Calculations on Ti2MnFeCo4 (P4/mmm) (no spin) with DFT-r2SCAN yield a formation energy of 0.1 eV/atom.
With DFT-PBE, we obtain for ilmenite-type NaBiO<sub>3</sub> a formation energy of -1.2 eV/atom.
Calculations on BiAu<sub>3</sub>S<sub>3</sub> (R3c, no. 161) with DFT-r2SCAN yield a formation energy of -0.2 eV/atom.
Calculations on AcHCl<sub>2</sub> (P6<sub>3</sub>/mmc, no. 194) with rev-vdW-DF2 yield a formation energy of -2.0 eV/atom.